Computed values

Compound & Symmetry & Theory & Remark & Calculated band gap [eV] \\
\hline
Rb2B2P2S9 & Pmn21 & hybrid DFT (HSE06) & - & 3.51 \\
HgScPuO6 (mercury scandium plutonium oxide) & P-31c & hybrid DFT (HSE06) & - & 2.43 \\
C20H13ClS & P-1 & hybrid DFT (HSE06) & - & 2.34 \\
intermetallic TiRhPdGa & F-43m & DFT (r2SCAN) & - & 0.00 \\
Ca3ZnCoO6 (calcium zinc cobalt oxide) & C2/c & hybrid DFT (HSE06) & - & 2.80 \\
Sr3Nd2UAs6 (strontium neodymium uranium arsenide) & C2/m & hybrid DFT (HSE06) & 4f levels left out & 1.16 \\
Sc6Ge2BiTe3 & C2/m & DFT (r2SCAN) & - & 0.00 \\
CsYCdF6 (cesium yttrium cadmium fluoride) & Imma & DFT (r2SCAN) & - & 5.13 \\